Calculated properties

We ran an optimally tuned hybrid (PBE-based) on tetragonal silver magnesium tin selenide Ag2MgSnSe4 (I-4) and found that its tuned share of exact exchange at short range is 32.7 % and its spread of the Wannier function that it's tuned on is 2.43 Å².

We ran an optimally tuned hybrid (PBE-based) on Cs2AuPS4 (Pbcm) and found that its tuned share of exact exchange at short range is 34.9 % and its spread of the Wannier function that it's tuned on is 2.52 Å².